Calculated properties

r2SCAN meta-GGA predicts that Fe replacing Ru (FeRu) (site 4 of 4) in Ru7Ir3 (P-6m2) (4.76% Fe doping) (remark: doubtful) has a net spin moment of the cell of 2.098 μB.

PBEsol+DMFT predicts that a neutral Se vacancy defect (VSe) (next to 3 Cu and 1 Mn) in Cu6MnWSe8 (P-4m2) (supercell of 32 atoms) has a largest lasting moment of a d shell in the paramagnet of 4.711 μB and a largest instantaneous moment of a d shell of 4.743 μB.

r2SCAN meta-GGA predicts that two-layer pseudowollastonite (CaSiO3) has a lattice constant a of 11.81 Å, a lattice constant b of 6.846 Å, a lattice constant c of 10.51 Å and a β of the conventional cell of 111.3 °.

HSE06 hybrid DFT gives CoPtNi2 (110) (P4mm) (5.5 Å thin film) a calculated band gap of 0.00 eV.

mTASK gives MoNi2Si3 (R3m) a calculated band gap of 0.00 eV.

MACE-MPA-0 (machine-learned potential) predicts that La2Rh2Au (Cmmm) has a volume of 23.5 Å³ per atom.

GGA-PBEsol gives V6GaPd (Pm-3) a volume of 13.3 Å³ per atom.

r2SCAN meta-GGA predicts that Sc8ZnCuSe2S4 (C2/m) has a density of states within about 0.4 eV of the Fermi level of 0.504 states/eV per atom and an energy of mixing from Sc4CuSeS2 and Sc4ZnSeS2 in the P2/m structure of 2.285 meV/atom.

r2SCAN meta-GGA gives Mn replacing Ir (MnIr) in Sr4IrO6 (R-3c) (1 out of 4) a substitution energy of -3.50 eV.

r2SCAN meta-GGA gives Zr5Sc3Fe2Co6 (C2) a density of states within about 0.4 eV of the Fermi level of 0.523 states/eV per atom, a spin polarisation near the Fermi level of 16.48 %, a largest spin moment on one atom of 1.279 μB and an energy of mixing from Sc4FeCo3 and Zr4FeCo3 in the I4/mmm structure of -47.00 meV/atom.

DFT-LDA predicts that a neutral As vacancy defect (VAs) (site 3 of 4) in GaAl5As4Sb2 (P3m1) (supercell of 48 atoms) (remark: doubtful: the moment doesn't fit the electron count, so bands are partly filled on this k-mesh) has a net spin moment of the cell of 0.572 μB and a largest spin moment on one atom of 0.027 μB.

HSE12s predicts that Sr2TiRuO6 (P4/mmm) (remark: doubtful: a missing or small moment may come from starting with too little spin, or none) has a density of states within about 0.4 eV of the Fermi level of 0.179 states/eV per atom.

HSE06 hybrid DFT gives hexagonal YSi2 a density of states within about 0.4 eV of the Fermi level of 0.470 states/eV per atom.

GGA-PBEsol predicts that a (010) slab of Co5NiGa6 (approx. thickness: 12 Å, orientation: {110} (parent cubic basis)) has a net magnetic moment of 0.00 μB per atom.

HSE06+D3(BJ) predicts that Se replacing Cl (SeCl) in Hg3As2Cl2 (P-1) (1 out of 10) (remark: doubtful) has a substitution energy of 1.35 eV.

DFT-LDA predicts that Zr substituting for Se in SrSeO3 (Pnma) (1 in 8) (remark: doubtful: it includes the strain energy of another functional's geometry) has a substitution energy of -5.27 eV.